Simulation summary

AlNb$_3$(PO$_4$)$_6$ (R3) / r²SCAN (remark: signs depend on the cell's orientation) / ionic Pockels coefficient r33: 1.25 pm/V / ionic Pockels coefficient r11: 0.76 pm/V / ionic Pockels coefficient r22: -0.32 pm/V / ionic Pockels coefficient r13: -0.36 pm/V / ionic Pockels coefficient r51: 0.10 pm/V / ionic Pockels coefficient r41: -0.21 pm/V
MgS (R3m) / r²SCAN (remark: signs depend on the cell's orientation) / ionic Pockels coefficient r33: -1.09 pm/V / ionic Pockels coefficient r13: 0.45 pm/V / ionic Pockels coefficient r51: 0.41 pm/V / ionic Pockels coefficient r22: 0.29 pm/V
N-phase NaNbO$_3$ / r²SCAN (remark: signs depend on the cell's orientation) / ionic Pockels coefficient r33: 30.4 pm/V / ionic Pockels coefficient r51: 25.1 pm/V / ionic Pockels coefficient r13: 14.4 pm/V / ionic Pockels coefficient r22: 9.91 pm/V
gamma-TeO$_2$ (P2$_1$2$_1$2$_1$) / r²SCAN (remark: signs depend on the cell's orientation) / ionic Pockels coefficient r41: 1.43 pm/V / ionic Pockels coefficient r52: 0.85 pm/V / ionic Pockels coefficient r63: 0.66 pm/V
Al$_{17}$O$_{21}$N$_3$ (P1) / r²SCAN (remark: signs depend on the cell's orientation) / ionic Pockels coefficient r31: -0.05 pm/V / ionic Pockels coefficient r53: -0.04 pm/V / ionic Pockels coefficient r22: -0.01 pm/V / ionic Pockels coefficient r62: 0.02 pm/V / ionic Pockels coefficient r43: 0.02 pm/V / ionic Pockels coefficient r11: -0.01 pm/V
CdZnTe2 (I-42d) / r²SCAN and r²SCAN+rVV10 (remark: signs depend on the cell's orientation) / ionic Pockels coefficient r63: -0.53 pm/V / ionic Pockels coefficient r41: -0.39 pm/V
ZnGa$_4$As$_4$S (R3m) / r²SCAN (remark: signs depend on the cell's orientation) / ionic Pockels coefficient r33: -1.29 pm/V / ionic Pockels coefficient r22: 0.63 pm/V / ionic Pockels coefficient r51: 0.27 pm/V / ionic Pockels coefficient r13: 0.20 pm/V
ZnS (P3m1) / r²SCAN (remark: signs depend on the cell's orientation) / ionic Pockels coefficient r33: -0.52 pm/V / ionic Pockels coefficient r13: 0.27 pm/V / ionic Pockels coefficient r51: 0.27 pm/V / ionic Pockels coefficient r22: 0.23 pm/V
YGaS$_3$ (Ama2) / r²SCAN and r²SCAN+rVV10 (remark: signs depend on the cell's orientation) / ionic Pockels coefficient r33: 1.95 pm/V / ionic Pockels coefficient r23: -2.00 pm/V / ionic Pockels coefficient r13: -0.09 pm/V / ionic Pockels coefficient r51: 0.16 pm/V / ionic Pockels coefficient r42: -0.47 pm/V
monoclinic Cu$_2$SiS$_3$ / r²SCAN (remark: signs depend on the cell's orientation) / ionic Pockels coefficient r21: 0.81 pm/V / ionic Pockels coefficient r62: 0.76 pm/V / ionic Pockels coefficient r42: -0.62 pm/V / ionic Pockels coefficient r11: -0.63 pm/V / ionic Pockels coefficient r23: -0.14 pm/V / ionic Pockels coefficient r31: 0.44 pm/V
MgSnAsP (Cc) / r²SCAN and r²SCAN+rVV10 (remark: signs depend on the cell's orientation) / ionic Pockels coefficient r23: 0.69 pm/V / ionic Pockels coefficient r13: -0.73 pm/V / ionic Pockels coefficient r42: 0.61 pm/V / ionic Pockels coefficient r51: -0.64 pm/V / ionic Pockels coefficient r53: 0.22 pm/V / ionic Pockels coefficient r21: 0.14 pm/V
AgHg$_2$AlS$_4$ (I$\bar{4}$2m) / r²SCAN (remark: signs depend on the cell's orientation) / ionic Pockels coefficient r41: 9.38 pm/V / ionic Pockels coefficient r63: 3.20 pm/V
Tl$_3$VS$_4$ (I$\bar{4}$3m) / r²SCAN and r²SCAN+rVV10 (remark: signs depend on the cell's orientation) / ionic Pockels coefficient r41: -0.26 pm/V
MgZn$_3$S$_4$ (Pm) / r²SCAN (remark: signs depend on the cell's orientation) / ionic Pockels coefficient r11: 0.14 pm/V / ionic Pockels coefficient r33: -0.28 pm/V / ionic Pockels coefficient r42: 0.29 pm/V / ionic Pockels coefficient r21: -0.20 pm/V / ionic Pockels coefficient r23: 0.20 pm/V / ionic Pockels coefficient r62: -0.14 pm/V
stannite-type CuZn$_2$GaS$_4$ / r²SCAN (remark: signs depend on the cell's orientation) / ionic Pockels coefficient r63: 0.75 pm/V / ionic Pockels coefficient r41: 0.63 pm/V
Sn2SeS (Pmc21) / r²SCAN and r²SCAN+rVV10 (remark: signs depend on the cell's orientation) / ionic Pockels coefficient r33: -7.03 pm/V / ionic Pockels coefficient r23: -2.38 pm/V / ionic Pockels coefficient r13: -1.30 pm/V / ionic Pockels coefficient r51: -1.14 pm/V / ionic Pockels coefficient r42: -0.99 pm/V